CaLaPt2Ga2 [P-3m1] / r²SCAN (remark: metallic, and in good metals electrons carry most of the heat) / ratio of bulk modulus to shear modulus 3.49 / compressional wave velocity 3.38 km s⁻¹ / v$_{t}$ 1.54 km s⁻¹ / mean sound velocity v$_{m}$ 1.73 km s⁻¹ / T$_{Debye}$ 185 K / theoretical minimum κ$_{L}$ 0.46 W m-1 K-1